the aqueous cleavage of the Si-O bond of Si(OH)2F-OH by F⁻ with NH4⁺, 3 further explicit waters, etchant at 1 mol/L, its parts already together, associative path / ωB97M-V/SMD//B3LYP-D4 (remark: this method missed its lab check; a structure keeps a stray imaginary mode) / electronic energy of the second intermediate (adduct) relative to the isolated reactants: -20.8 kJ/mol